With r²SCAN, we obtain for the (11-20) surface of HgZn4Te5 (R3m) (8.7 Å film) an average distance from each atom to its closest neighbor of 2.622 angstrom, a film thickness measured between the outermost atomic centers of 7.674 angstrom and a closest atom–atom distance of 2.589 angstrom. Calculations on the (11-20) face of ordered In0.2Ga0.8P (R3m) (film 5.9 angstroms in thickness) with HSE06 yield an average distance from each atom to its closest neighbor of 2.359 angstrom, a film thickness measured between the outermost atomic centers of 4.655 angstrom and a closest atom–atom distance of 2.321 angstrom. Calculations on a freestanding sheet of BiSbSTe2 (Cm) (2 layers thick) with rev-vdW-DF2 yield an average distance from each atom to its closest neighbor of 2.904 angstrom, an out-of-plane distance between the outermost atoms of 17.20 angstrom and a mean layer spacing of 9.927 angstrom. With r²SCAN, we obtain for the (10-10) face of PdAuSb2 (P-3m1) (film 14.7 angstroms in thickness) an average distance from each atom to its closest neighbor of 2.737 angstrom, a film thickness measured between the outermost atomic centers of 13.20 angstrom and a closest atom–atom distance of 2.693 angstrom. With r²SCAN, we obtain for the (10-10) face of Hf2ZrC2N (P-3m1) (film 8.4 angstroms in thickness) an average distance from each atom to its closest neighbor of 2.149 angstrom, a film thickness measured between the outermost atomic centers of 7.152 angstrom and a closest atom–atom distance of 2.058 angstrom. With r²SCAN, we obtain for the (010) face of CaRhBi (Pnma) (film 9.3 angstroms in thickness) an average distance from each atom to its closest neighbor of 2.737 angstrom, a film thickness measured between the outermost atomic centers of 7.794 angstrom and a closest atom–atom distance of 2.614 angstrom. With r²SCAN, we obtain for the (010) surface of WInO4 (Cmmm) (14.1 Å film) an average distance from each atom to its closest neighbor of 1.985 angstrom, a film thickness measured between the outermost atomic centers of 13.27 angstrom and a closest atom–atom distance of 1.898 angstrom. Calculations on the (100) face of ScZrTiAl (P4/nmm) (film 10.4 angstroms in thickness) with r²SCAN yield an average distance from each atom to its closest neighbor of 2.863 angstrom, a film thickness measured between the outermost atomic centers of 8.818 angstrom and a closest atom–atom distance of 2.686 angstrom. Calculations on the (101) face of Ca5Ga (P4/mmm) (film 10.9 angstroms in thickness) with PBEsol yield an average distance from each atom to its closest neighbor of 3.339 angstrom, a film thickness measured between the outermost atomic centers of 10.17 angstrom and a closest atom–atom distance of 3.016 angstrom. Calculations on the (110) surface of RhNiCuZn (F-43m) (10.2 Å film) with r²SCAN yield an average distance from each atom to its closest neighbor of 2.472 angstrom, a film thickness measured between the outermost atomic centers of 8.408 angstrom and a closest atom–atom distance of 2.413 angstrom. With r²SCAN, we obtain for the (11-20) face of SrNiCuSi (R3m) (film 8.1 angstroms in thickness) an average distance from each atom to its closest neighbor of 2.466 angstrom, a film thickness measured between the outermost atomic centers of 6.836 angstrom and a closest atom–atom distance of 2.220 angstrom. With PBEsol, we obtain for the (010) face of Co5NiGa6 (Cmmm) (film 18.1 angstroms in thickness) an average distance from each atom to its closest neighbor of 2.434 angstrom, a film thickness measured between the outermost atomic centers of 16.48 angstrom and a closest atom–atom distance of 2.364 angstrom. With r²SCAN, we obtain for the (010) surface of In2Ga2As3Sb (Cm) (10.6 Å film) an average distance from each atom to its closest neighbor of 2.533 angstrom, a film thickness measured between the outermost atomic centers of 9.645 angstrom and a closest atom–atom distance of 2.444 angstrom. With r²SCAN, we obtain for the (100) surface of Zr4NiGa (I422) (6.7 Å film) an average distance from each atom to its closest neighbor of 2.663 angstrom, a film thickness measured between the outermost atomic centers of 4.910 angstrom and a closest atom–atom distance of 2.572 angstrom. With r²SCAN, we obtain for the (100) face of Cs2TcBr4I2 (I4/mmm) (film 11.7 angstroms in thickness) an average distance from each atom to its closest neighbor of 2.844 angstrom, a film thickness measured between the outermost atomic centers of 11.36 angstrom and a closest atom–atom distance of 2.502 angstrom. Calculations on the (11-20) face of In2Ga2P3As (P3m1) (film 10.1 angstroms in thickness) with HSE06 yield an average distance from each atom to its closest neighbor of 2.429 angstrom, a film thickness measured between the outermost atomic centers of 9.019 angstrom and a closest atom–atom distance of 2.286 angstrom. With r²SCAN, we obtain for the (100) face of Cs2IrCl4Br2 (I4/mmm) (film 11.1 angstroms in thickness) an average distance from each atom to its closest neighbor of 2.650 angstrom, a film thickness measured between the outermost atomic centers of 10.78 angstrom and a closest atom–atom distance of 2.331 angstrom. Calculations on the (100) face of PtPd2Ag6 (C2/m) (film 12.7 angstroms in thickness) with r²SCAN yield an average distance from each atom to its closest neighbor of 2.790 angstrom, a film thickness measured between the outermost atomic centers of 11.29 angstrom and a closest atom–atom distance of 2.694 angstrom. With r²SCAN, we obtain for the (100) face of Zr3SiO (Cmcm) (film 7.0 angstroms in thickness) an average distance from each atom to its closest neighbor of 2.312 angstrom, a film thickness measured between the outermost atomic centers of 5.473 angstrom and a closest atom–atom distance of 2.174 angstrom. Calculations on a (10-10)-oriented slab of Zr6PdSe2 (ca. 13 Å thick, in the ordered crystal's own setting, outermost Zr sites occupied by Sn) with PBEsol yield an average distance from each atom to its closest neighbor of 2.704 angstrom, an out-of-plane distance between the outermost atoms of 11.79 angstrom and a minimum distance d_min from a substitution site to any atom in the rest of the slab of 2.857 angstrom. Calculations on a (001)-oriented slab of Ti2NbGe6 (~14 Å thick ({0001} of the parent hexagonal lattice), outermost Ti replaced by Mo) with PBEsol yield an average distance from each atom to its closest neighbor of 2.593 angstrom, an out-of-plane distance between the outermost atoms of 11.52 angstrom and a minimum distance d_min from a substitution site to any atom in the rest of the slab of 2.495 angstrom. Calculations on the (10-10) face of Al3As2Sb (P6_3mc) (film 10.7 angstroms in thickness) with HSE06 yield an average distance from each atom to its closest neighbor of 2.473 angstrom, a film thickness measured between the outermost atomic centers of 9.297 angstrom and a closest atom–atom distance of 2.352 angstrom. With HSE06, we obtain for the (110) surface of M-YTaO4 (C2/c) (4.7 Å film) an average distance from each atom to its closest neighbor of 1.928 angstrom, a film thickness measured between the outermost atomic centers of 4.097 angstrom and a closest atom–atom distance of 1.821 angstrom. With r²SCAN, we obtain for the (11-20) face of Hg2Zn3Se3Te2 (R3m) (film 8.5 angstroms in thickness) an average distance from each atom to its closest neighbor of 2.523 angstrom, a film thickness measured between the outermost atomic centers of 7.749 angstrom and a closest atom–atom distance of 2.409 angstrom. Calculations on the (11-20) face of Ru2Co3Ni (P3m1) (film 7.8 angstroms in thickness) with PBEsol yield an average distance from each atom to its closest neighbor of 2.401 angstrom, a film thickness measured between the outermost atomic centers of 6.535 angstrom and a closest atom–atom distance of 2.330 angstrom. With PBEsol, we obtain for the (010) face of ZnAl3 (C2/m) (film 8.4 angstroms in thickness) an average distance from each atom to its closest neighbor of 2.689 angstrom, a film thickness measured between the outermost atomic centers of 6.830 angstrom and a closest atom–atom distance of 2.640 angstrom. With PBEsol, we obtain for the (001) face of Sr3Zn3Ga (P-1) (film 14.6 angstroms in thickness) an average distance from each atom to its closest neighbor of 2.810 angstrom, a film thickness measured between the outermost atomic centers of 12.86 angstrom and a closest atom–atom distance of 2.532 angstrom. Calculations on the (110) face of Ti4AuIn3 (P4/mmm) (film 10.4 angstroms in thickness) with r²SCAN yield an average distance from each atom to its closest neighbor of 2.871 angstrom, a film thickness measured between the outermost atomic centers of 8.809 angstrom and a closest atom–atom distance of 2.729 angstrom. With r²SCAN, we obtain for the (101) face of CaZr4Zn5 (P4/mmm) (film 9.9 angstroms in thickness) an average distance from each atom to its closest neighbor of 2.841 angstrom, a film thickness measured between the outermost atomic centers of 9.191 angstrom and a closest atom–atom distance of 2.741 angstrom. With HSE06+D3, we obtain for a freestanding sheet of Hf3Zr2S8Te2 (Cm) (2 layers thick) an average distance from each atom to its closest neighbor of 2.572 angstrom, an out-of-plane distance between the outermost atoms of 10.45 angstrom and a mean layer spacing of 6.385 angstrom. Calculations on the (110) face of Fr4HfTe4 (I-42m) (film 21.9 angstroms in thickness) with r²SCAN yield an average distance from each atom to its closest neighbor of 3.266 angstrom, a film thickness measured between the outermost atomic centers of 21.51 angstrom and a closest atom–atom distance of 2.690 angstrom. Calculations on the (101) face of Cr5Al (P4/mmm) (film 8.2 angstroms in thickness) with r²SCAN (remark: doubtful) yield an average distance from each atom to its closest neighbor of 2.565 angstrom, a film thickness measured between the outermost atomic centers of 7.798 angstrom and a closest atom–atom distance of 2.512 angstrom.